crystal & space group & case & method & result \\
\hline
cerium brannerite (CeTi2O6) & - & element: O, temperature: 1200, vacancies: 2 & PET-OMat corrected by r²SCAN+U, by classical dynamics & base-10 logarithm of the oxygen tracer diffusivity D* (or its upper bound) at 1200 K and 2% vacancies on the O sublattice, by MD using a DFT-corrected machine-learning potential -7.09 cm²/s; log₁₀ σ_O (ionic, 1200 K, 2% of O sites vacant, value or upper limit) -1.39 log₁₀ of S/cm; activation energy for O diffusion with 2% O vacancies from MD with a DFT-corrected potential 0.62 eV \\
YBi3O6 & P2/c & element: O, temperature: 1200, vacancies: 2 & PET-MAD corrected by r²SCAN+U, by classical dynamics & base-10 logarithm of the oxygen tracer diffusivity D* (or its upper bound) at 1200 K and 2% vacancies on the O sublattice, by MD using a DFT-corrected machine-learning potential -5.17 cm²/s; log₁₀ σ_O (ionic, 1200 K, 2% of O sites vacant, value or upper limit) 0.21 log₁₀ of S/cm; activation energy for O diffusion with 2% O vacancies from MD with a DFT-corrected potential 0.42 eV \\
AcGaO3 & R-3c & element: O, temperature: 1200, vacancies: 2 & PET-MAD corrected by r²SCAN+U, by classical dynamics & base-10 logarithm of the oxygen tracer diffusivity D* (or its upper bound) at 1200 K and 2% vacancies on the O sublattice, by MD using a DFT-corrected machine-learning potential -6.74 cm²/s; log₁₀ σ_O (ionic, 1200 K, 2% of O sites vacant, value or upper limit) -1.26 log₁₀ of S/cm \\
ordered Ba0.5Ca0.5TiO3 & Pmc2_1 & element: O, temperature: 1200, vacancies: 2 & PET-MAD corrected by r²SCAN, by classical dynamics & base-10 logarithm of the oxygen tracer diffusivity D* (or its upper bound) at 1200 K and 2% vacancies on the O sublattice, by MD using a DFT-corrected machine-learning potential -6.67 cm²/s; log₁₀ σ_O (ionic, 1200 K, 2% of O sites vacant, value or upper limit) -1.08 log₁₀ of S/cm; activation energy for O diffusion with 2% O vacancies from MD with a DFT-corrected potential 0.54 eV \\